Simulation summary

compound, symmetry, functional, shear modulus [GPa], Young's modulus [GPa], Poisson ratio, density [g/cm³], hydrostatic bulk modulus [GPa], universal anisotropy index
ThNi, Pnma, r2SCAN, 18.6, 52.0, 0.40, 11.3, 82.3, 0.75